r²SCAN+rVV10 run on La8P3Te4S [R-3m] finished: total DOS at the Fermi energy calculated with SOC = 0.39 per eV per atom
r²SCAN+rVV10 run on La2YP3 [I4/mmm] finished: V/N = 26.1 A^3/atom
DFT (r2SCAN) run on cubic PuCaCs2O6 [Fm-3m, No. 225] finished: electron DOS mass m_de = 45 m_0, effective conduction band density of states (300 K) = 7.5e+21 per cm³, energy separation to the next conduction band = 1.01 eV, hole effective mass = 10 m_0, hole density-of-states effective mass = 38 m_0, VB effective density of states at 300 K = 5.8e+21 per cm³
DFT (r2SCAN) run on orthorhombic InCuZr [Cmcm, No. 63] finished: V/N = 18.2 A^3/atom